Computed values

Rh2LaSi2C (space group I4/mmm) by r2SCAN+SOC => volume 16.2 Å³/atom
Al5NbTi2 (space group Pmm2) by MS-B86bl => calculated band gap 0.00 eV
NiPtCoMn (space group Pmmm) by MACE-MPA-0 (machine-learned potential) => volume 12.9 Å³/atom
ScYNa2SeS3 (space group Pm) by DFT (r2SCAN) => lowest optical phonon at the zone centre (negative if imaginary) 93.37 cm⁻¹, mean electronic relative permittivity 5.294, long-wavelength refractive index (mean over directions) 2.301
CoFeLa2O6 (space group R-3) by hybrid DFT (HSE06) (remark: without LO-TO splitting) => highest zone-center phonon frequency 713 cm-1
BiLaO2Cl2 (space group P4mm) by PET-OMAD-S (machine-learned potential) => lowest optical phonon at the zone centre (negative if imaginary) 63.29 cm⁻¹
Ag2SiS3 (space group Cc), -1% uniaxial strain along [010] by DFT (r2SCAN) => volume 21.1 Å³/atom
Fe5Ni (space group P4/mmm), +1.5% uniaxial strain along [001] by DFT (r2SCAN) (remark: not the ground state) => density of states within about 0.2 eV of the Fermi level 0.658 states/eV per atom, spin polarisation near the Fermi level -59.57 %, largest spin moment on one atom 2.889 μB, energy relative to the unstrained cell 1.374 meV/atom, uniaxial stress, positive in tension 2.875 GPa
TaAu (space group Cmme), at 10 GPa by DFT (r2SCAN) => volume 16.8 Å³/atom
ScTaO4 (space group Cmmm) by DFT (r2SCAN) => hole mass (harmonic mean over directions) 2.079 m_e
AgAcPH (space group P4/nmm), +1.2% shear strain between [100] and [001] by DFT-PBEsol => lowest optical phonon at the zone centre (negative if imaginary) 74.78 cm⁻¹
HfSiO4 (space group I41/amd), +2% biaxial strain in the (001) plane by DFT (r2SCAN) => lattice constant a 6.714 Å, lattice constant c 5.903 Å, density 6.755 g/cm³, mean distance to the nearest neighbour 1.719 Å, shortest distance from Hf to its first shell of neighbours 2.168 Å, longest distance from Hf to its first shell of neighbours 2.246 Å; vs experiment: unstrained HfSiO4 (hafnon (zircon type), I41/amd): a = 6.572, c = 5.963 Å (synthetic); unstrained HfSiO4 (zircon type (hafnon), I41/amd): density = 6.97 g/cm³ (synthetic)
SrIrRhO6 (space group P312) by DFT-PBEsol => volume 13.6 Å³/atom
VScB4 (space group P6/mmm) by DFT (LDA) => elastic constant C33 462.4 GPa, elastic constant C44 259.1 GPa, Poisson's ratio (Hill average) 0.125, longitudinal speed of sound in a polycrystal 11.45 km/s, transverse speed of sound in a polycrystal 7.493 km/s, elastic Debye temperature 1202 K
Nb2Hf (space group P-6m2) by rev-vdW-DF2 => volume 19.3 Å³/atom
GaHg2AgSe3S (space group Cm) by DFT (r2SCAN) => mean distance from Se to its 4 nearest neighbours 2.609 Å, mean distance from S to its 4 nearest neighbours 2.501 Å